{"formula": "ZnMnS₂", "sg": "P3m1, No. 156", "xc": "MACE-MPA-0 (machine-learned potential)", "ΔHf [eV/atom]": -0.67}
{"formula": "TaNbN", "sg": "P4/nmm", "xc": "DFT (r2SCAN)", "ΔHf [eV/atom]": -0.83}
{"formula": "HfSTe", "sg": "P3̄m1, No. 164", "xc": "DFT (r2SCAN)", "remark": "doubtful: it includes the strain energy of another functional's geometry", "ΔHf [eV/atom]": -1.19}
{"formula": "FeCoMn", "sg": "P3m1, No. 156", "xc": "DFT-LDA", "remark": "doubtful: it includes the strain energy of another functional's geometry", "ΔHf [eV/atom]": -0.01}
{"formula": "ordered Nb₀.₂₅Ta₀.₇₅Si", "sg": "Pmm2, No. 25", "xc": "DFT (PBE)", "ΔHf [eV/atom]": -0.30}
{"formula": "EuNd₃Co₃Ge₈", "sg": "Pmm2, No. 25", "xc": "PBE+U", "ΔHf [eV/atom]": -0.60}
{"formula": "SnGe2N4", "sg": "Imma", "xc": "DFT-LDA", "remark": "doubtful: it includes the strain energy of another functional's geometry", "ΔHf [eV/atom]": -0.19}
{"formula": "RhCo3", "sg": "P-6m2", "xc": "DFT (PBE)", "ΔHf [eV/atom]": 0.05}
{"formula": "Au₃Ag₃In₂", "sg": "P6̄m2, No. 187", "xc": "PBE+D3", "remark": "doubtful: it includes the strain energy of another functional's geometry", "ΔHf [eV/atom]": -0.10}
{"formula": "ordered Ba₀.₅Sr₀.₅RuO₃", "sg": "Imm2, No. 44", "xc": "MACE-MPA-0 (machine-learned potential)", "ΔHf [eV/atom]": -1.88}
{"formula": "Zr₆Fe₇Ga₁₆", "sg": "I4/mmm, No. 139", "xc": "DFT (PBE)", "ΔHf [eV/atom]": -0.35}
{"formula": "ordered InGa₀.₅Al₀.₅O₃", "sg": "R3, No. 146", "xc": "PBE+D3", "ΔHf [eV/atom]": -1.97}